Calculated properties

When PdNbSi in P6_3/mmc, hexagonal is calculated with r²SCAN, the c-axis resistivity scaling figure of merit (ρ0λ) is 15.66 10⁻¹⁶ Ω m².
When ZrHfCSe in R3m, rhombohedral is calculated with r²SCAN, the c-axis resistivity scaling figure of merit (ρ0λ) is 140.6 10⁻¹⁶ Ω m².
When CaCuSn in P4/nmm is calculated with PBEsol, the c-axis resistivity scaling figure of merit (ρ0λ) is 51.90 10⁻¹⁶ Ω m².
We ran r²SCAN on Sc3GeS2 in P-3m1, trigonal and found that its c-axis resistivity scaling figure of merit (ρ0λ) is 26.49 10⁻¹⁶ Ω m².
We ran r²SCAN on Cu3Te2 in P4mm, tetragonal and found that its c-axis resistivity scaling figure of merit (ρ0λ) is 30.57 10⁻¹⁶ Ω m².
We ran PBEsol on Al2CuRu3 in P3m1, trigonal (in the unit cell of Ag3CuAl2) and found that its c-axis resistivity scaling figure of merit (ρ0λ) is 33.33 10⁻¹⁶ Ω m².
When ordered Sr0.5Ca1.5Li in P4mm, tetragonal is calculated with r²SCAN, the c-axis resistivity scaling figure of merit (ρ0λ) is 14.63 10⁻¹⁶ Ω m².
We ran r²SCAN on ZnCaSi in P4/nmm, tetragonal and found that its c-axis resistivity scaling figure of merit (ρ0λ) is 497.1 10⁻¹⁶ Ω m².
When Rh2BaSb in R-3m, rhombohedral is calculated with r²SCAN (remark: doubtful), the c-axis resistivity scaling figure of merit (ρ0λ) is 77.19 10⁻¹⁶ Ω m².
When Zn2SbTe in P-6m2, hexagonal is calculated with r²SCAN, the c-axis resistivity scaling figure of merit (ρ0λ) is 35.89 10⁻¹⁶ Ω m².
We ran r²SCAN on Ca2Pt3Si in R-3m and found that its c-axis resistivity scaling figure of merit (ρ0λ) is 8.343 10⁻¹⁶ Ω m².
We ran r²SCAN on PtTa2Zr2 in I4/mmm, tetragonal and found that its c-axis resistivity scaling figure of merit (ρ0λ) is 13.71 10⁻¹⁶ Ω m².
When Zn3HfAg2 in P4/mmm, tetragonal is calculated with r²SCAN, the c-axis resistivity scaling figure of merit (ρ0λ) is 24.62 10⁻¹⁶ Ω m².
When Sc2Ga in I4/mmm is calculated with PBEsol (remark: doubtful), the c-axis resistivity scaling figure of merit (ρ0λ) is 30.92 10⁻¹⁶ Ω m².
When Zn5Ba in P6/mmm, hexagonal is calculated with r²SCAN, the c-axis resistivity scaling figure of merit (ρ0λ) is 46.70 10⁻¹⁶ Ω m².
When Au3BaSi in I4mm, tetragonal is calculated with r²SCAN, the c-axis resistivity scaling figure of merit (ρ0λ) is 17.27 10⁻¹⁶ Ω m².